Calculated properties

| Crystal | Symmetry | Case | Functional | Remark | Enthalpy relative to the P31c structure [meV/atom] |
|---|---|---|---|---|---|
| γ-Si3N4 | Fd-3m | at 1.5 GPa | PW91 | doubtful: it includes the strain energy of another functional's geometry | 71.52 |